DFT results

With r²SCAN+rVV10, we obtain for the reaction H(g) + Cl* → HCl(g) (abstraction by a radical) at a surface Si atom on chlorine-terminated Si(001)-2×1 surface (surface supercell of 2.36 nm²) (remark: not checked against measurements) an adsorption energy before reaction (negative if bound) of -0.07 eV, a reaction energy (from the separated reactants to the separated products) of -0.37 eV, a reaction energy (from the separated reactants to the adsorbed products, before desorption) of -0.55 eV and a desorption energy of the gaseous product of 0.18 eV.
With ωB97M-V//r²SCAN+rVV10, we obtain for the reaction O-H* + TaCl5 → O-TaCl4* + HCl (first ligand exchange) on low-cristobalite SiO₂(101) with 4.9 single silanol groups per square nanometre (surface supercell of 1.63 nm²) (remark: not checked against measurements) an adsorption energy before reaction (negative if bound) of -1.20 eV, a reaction energy (from the separated reactants to the separated products) of -0.63 eV, a reaction energy (from the separated reactants to the separated products, at the best site found) of -0.75 eV, a reaction energy (from the separated reactants to the adsorbed products, before desorption) of -1.06 eV and a desorption energy of the gaseous product of 0.42 eV.
With r²SCAN+rVV10, we obtain for the etch step *ZrF + HF(g) → *ZrF-F + H (on 1 O) (HF splitting its H-F bond; once the site has reacted with 1 HF) on ZrO₂(-111) (monoclinic phase, bare surface) (cell area 1.33 nm²) (remark: not checked against measurements) an adsorption energy before reaction (negative if bound) of -1.24 eV and a reaction energy (from the separated reactants to the product) of -1.56 eV.
With HSE06-D3(BJ)//r²SCAN+rVV10, we obtain for the etch step Cl2(g) → Cl (on a further Ge) + Cl (on a further Si), with the surface's Si-Ge parted (the first reaction of Cl2 near the Si-Ge dimer bond of (*Ge)2(*GeH)SiH) on Si₀.₅Ge₀.₅(100) 2×1 with a single H bonded to each dimer atom (four-coordinate germanium site, initial bond distances 1.54 Å to hydrogen and 2.40, 2.41 and 2.44 Å to silicon, 1.22 nm² cell) (remark: not checked against measurements; one random arrangement of the alloy) an adsorption energy before reaction (negative if bound) of -0.24 eV and a reaction energy (from the separated reactants to the product) of -3.27 eV.